Computed values

r²SCAN+D3(BJ) predicts that the (010) surface of Cd3ZnS3Se (space group Cm) (8.1 Å film) has a calculated lowest direct bandgap of 2.322 eV.
DFT-HSE06 predicts that Cd3Mg5S8 (space group P-4, No. 81) has a calculated largest gap near EF of 3.521 eV and a calculated E_gap (HOMO-LUMO) of 3.521 eV.
DFT-HSE06 predicts that an In substitutional on Si (site 3 of 4) in RhIr3Si4 (space group Pm, No. 6) (1 out of 16) has an electronic density of states near the Fermi level (within about 0.4 eV) of 0.204 states/eV per atom.
DFT-HSE06 gives an Au substitutional on Pt (site 4 of 5) in Pd3Pt12Ru (space group P4/mmm, No. 123) (1 out of 24) an energy of substitution of 0.49 eV.